DFT results

We ran r2SCAN+rVV10 on F₂/a-HfO₂ with 6.7 surface OH groups per nm² (coverage 0.84 per nm², reacted: split into 2 × F (on Hf), 1 F-F bond opened) (remark: one small patch, and a learned potential made the glass) and found that its shortest bond from adsorbate F to surface Hf is 2.01 Å and its minimum H-bond length, surface O-H···F (H···acceptor distance) is 1.52 Å.
We ran PBEsol on a Sn substitutional on Cu (Sn_Cu) in CuAl₂ (I4/mcm) (remark: not checked against measurements) and found that its formation energy above that of the most favorable Sn site, at the Cu-rich extreme where the formation energy of a native defect falls to zero is 1.96 eV, its formation energy above that of the most favorable Sn site, at the Al-rich extreme where the formation energy of a native defect falls to zero is 0.63 eV and its E_f − E_f,min for Sn sites at mid-range chemical potentials is 1.30 eV.